First-principles data

Crystal, Symmetry, Theory, Remark, max. atomic moment [μ_B], Magnetic polarization J [T], Magnitude of the spin polarization at the Fermi level [%]
Cs2YBi, "Cmcm, orthorhombic", DFT (r2SCAN), the magnetic order is undecided, 0.05, 0.02, 30